Calculated properties

Within DFT-PBEsol, YAl3O6 (R3) is found to have a unit-cell edge length a of 5.035 Å and a unit-cell parameter c of 13.21 Å.
The C_Ge^{0} defect (next to 1 C) in Si6Ge3CSn2 (P1) (36-atom host supercell) was studied in DFT-PBEsol, where its max. displacement of host atoms equals 0.439 Å.
Within DFT-PBE, Ni3S2 (R32) is found to have a density of electronic states g(E) within roughly 0.2 eV on either side of the Fermi level of 0.420 states/eV per atom.
Within DFT-PBE, the (100) surface of Ba2PdO3 (Immm) (3.9 Å film) is found to have an average nearest-neighbour interatomic distance of 2.213 Å, a z_max − z_min of the slab's atomic positions of 2.660 Å and a shortest interatomic distance of 2.082 Å.